Interstitial Al in wurtzite AlN [P63mc] (charge 0, Cs symmetry) was studied in HSE06 at r2SCAN's lattice, where its minimum Al-N bond distance at the defect in the 72-site cell with one k-point equals 1.852 angstrom.